compound & space group & method & density [g/cm³] & mean distance to the nearest neighbour [Å] & lattice constant a [Å] & lattice constant c [Å] & mean distance from the Al site to its 3 nearest neighbours [Å] \\
\hline
hexagonal GdCuAl & P6$_{3}$/mmc & PBE & 6.719 & 2.757 & 4.453 & 7.133 & 2.571 \\